DFT results

According to r2SCAN+D4, Ga3Al5N7As [Cm] has a density of states within about 0.4 eV of the Fermi level of 0.026 states/eV per atom.
According to HSE, the (1 0 1) surface of Cu2PSe4 [I-42m] (9.7-Å-thick slab) has a work function of 5.83 eV.
At the HSE06+D3(BJ) level, a neutral Te-site vacancy in ScTeI [P3m1] (27 atoms/cell) shows a calculated widest gap near the Fermi level of 0.955 eV, a calculated gap between filled and empty levels of 0.000 eV, a net spin moment of the cell of 2 μB and a largest spin moment on one atom of 0.257 μB.
According to BEEF-vdW, Zr2Co2Al [C2/m] has a density of states within about 0.4 eV of the Fermi level of 0.932 states/eV per atom.
At the HSE level, PdAl3 [Pnma] shows a density of states within about 0.4 eV of the Fermi level of 0.222 states/eV per atom.
At the PET-OMat-S (machine-learned potential) level, substitutional Si on the As site in RbNaPtAs2 [Cmcm] (sublattice concentration 1/16) shows a substitution energy of 0.53 eV.
According to r²SCAN, neutral Mg on the In site in Mg2VIn3S8 [R-3m] (28-atom cell, chemical potentials of the pure elements) (remark: doubtful: the reference from which the result counts may be unsound) has a formation energy of -1.07 eV.
At the GGA-PBEsol level, a (110) film of ScAuAg (ca. 7 Å thick, outermost silver exchanged for palladium) shows a work function of 3.98 eV.